Calculated properties

Calculations on NaAuO2 in Cmcm with DFT-r2SCAN yield a volume per atom of 14.7 Å3/atom.

Calculations on Na3MnGaO3F2 in P3m1 with r2SCAN+U yield a ΔE_f of -2.39 eV/atom.